DFT results

crystal	space group	case	method	E_vac − E_CBM [eV]
Cd2 Te3 Zn1	C2	(100) surface plane, film thickness 6.7 Å	r²SCAN+D4	3.51
Na1 S2 Sc1	R-3m	(11-20) surface plane, film thickness 7.4 Å	TM	3.04
Hf1 S6 Ti1 Zr1	-	substitutional Cl on the S site (next to 2 Hf and 1 Zr) in a sheet, 3.33% Cl substitution	r²SCAN+rVV10	5.46
Cl6 Pb2 Pd1	P21/c	(001) surface plane, film thickness 12.1 Å	GGA-PBEsol	4.75
PbMn2I6	C2/m	sheet, 1 layer	DFT-LDA	4.04
scandium(III) bromide	-	substitutional Te on the Br site in a sheet, 1 out of 24	r²SCAN+rVV10	5.53
SrTcO3	-	(110) film, about 10 Å thick (on the ordered crystal's own axes)	r2SCAN meta-GGA	3.10
Ga1 In1 S1 Se1	Pmn21	(100) surface plane, film thickness 7.7 Å	HSE06+D3(BJ)	4.32